{"compound": "K₂CuVS₄", "space_group": "Fddd", "method": "r2SCAN meta-GGA", "calculated density [g/cc]": 2.69, "E_compound − E_competing phases [meV atom⁻¹]": -13, "E_coh per atom [eV atom⁻¹]": 3.96}
{"compound": "LiCr₂Mo₃O₁₂", "space_group": "P2₁/c", "method": "r2SCAN+U", "calculated density [g/cc]": 3.75, "E_compound − E_competing phases [meV atom⁻¹]": 68}
{"compound": "CrAl₃", "space_group": "I4/mmm", "system": "(111)-oriented surface", "method": "r2SCAN meta-GGA", "E_vac − EF [eV]": 4.3}
{"compound": "FeCo₄", "space_group": "I4/m", "system": "(310)-oriented surface", "method": "r2SCAN meta-GGA", "E_vac − EF [eV]": 4.8}